Calculated properties

crystal & symmetry & functional & result & observed \\
\hline
GeIn2S2Te2 & I-4m2 & MACE-MPA-0 (machine-learned potential) & minimum optical phonon frequency ω_min at the Γ point (imaginary modes negative) -131.1 1/cm & - \\
smithsonite (ZnCO3) & R-3c & PBEsol & minimum optical phonon frequency ω_min at the Γ point (imaginary modes negative) 149.8 1/cm; relative permittivity ε_r (electronic contribution, averaged over directions) 3.486; orientationally averaged refractive index in the long-wavelength limit 1.867; Δn (n_e − n_o) -0.255 & refractive index 1.7, size of the birefringence 0.23 (smithsonite, at 589 nm) \\